DFT results

| crystal | space group | system | method | remark | result |
|---|---|---|---|---|---|
| RbKZnSi | Amm2 | - | SevenNet-0+D3(BJ) (machine-learned potential) | - | K_0 17 GPa |
| K2NaSbCl6 | R3 | Cs substituting for K (site 2 of 2), 1 out of 8 | r²SCAN+D3(BJ)-ATM | - | ΔE_sub -0.23 eV |
| CrRuIrGa (110) | F-43m | 6.3 Å thin film | r²SCAN | not the ground state; doubtful | γ_surf 2.41 J m-2 |
| NaTlSbCl6 | P312 | neutral interstitial O atom, calculated in a cell of 27 atoms | r²SCAN-L | - | density of states within about 0.4 eV of the Fermi energy 0.136 states/eV per atom |
| Zr3RhN | Cmcm | (110) surface, 9.4 Å film | r²SCAN | - | calculated bandgap energy 0.00 eV |
| Zr3Ge3N8 | Imm2 | neutral vacant Ge site (5-fold site), calculated in a cell of 28 atoms | r²SCAN | - | average nearest-neighbor outward relaxation at the defect site 0.577 Å; maximum host-atom displacement 0.743 Å |
| SrY2Sn9 | P4/mmm | neutral vacant Sn site (site 4 of 4), calculated in a cell of 24 atoms | optB88-vdW | - | density of states within about 0.4 eV of the Fermi energy 0.489 states/eV per atom |
| Sr2GeO4 | P21/c | - | TM | doubtful: it includes the strain energy of another functional's geometry | formation energy -2.64 eV per atom |
| BaCaN4 | C2 | neutral vacant Ca site, calculated in a cell of 24 atoms | r²SCAN | - | density of states within about 0.4 eV of the Fermi energy 0.460 states/eV per atom |
| FeNi5 | Cmmm | - | GGA-PBEsol | - | net magnetic moment μ 0.97 μB/atom |
| LaIrAl3 | I4mm | - | GGA-PBEsol | - | cell volume per atom 19.8 Å³/atom |
| Mo3VSe8 | Pmm2 | neutral vacant Mo site (site 3 of 3), calculated in a cell of 24 atoms | HSE | doubtful: the cells may be in different spin or electronic states, so their differences needn't come from the stated change | density of states within about 0.4 eV of the Fermi energy 0.438 states/eV per atom |
| SnGe4S2Te3 | Cm | - | HSE | - | lattice parameter a 7.647 Å; lattice parameter b 4.091 Å; cell length c 16.62 Å |
| TaPd9Sb2 | P4/mmm | - | PET-OMat-S (machine-learned potential) | - | C44 34.46 GPa; Voigt-Reuss-Hill Poisson ratio ν_VRH 0.375 |
| ScSe | P-6m2 | (11-20) surface, 9.0 Å film | r²SCAN | - | average nearest-neighbor distance 2.667 Å; film thickness (nucleus to nucleus) 7.659 Å; minimum interatomic distance 2.621 Å |
| Mg2HfZn3 (110) | P4/mmm | 8.9 Å thin film | GGA-PBEsol | - | density of states within about 0.2 eV of the Fermi energy 0.483 states/eV per atom |